TaVNb₂O₁₀ (space group Pm); revPBE+U (remark: doubtful: it includes the strain energy of another functional's geometry); enthalpy of mixing ΔH_mix from the P2/m end members TaNbO₅ and VNbO₅ 1.064 meV atom⁻¹